At the RPBE//rev-vdW-DF2 level, the decomposition of surface-bound CCO to surface-bound C2 and oxygen adatom on Mo(321) shows an activation energy (Ea) relative to the adsorbed reactant state of 0.29 eV.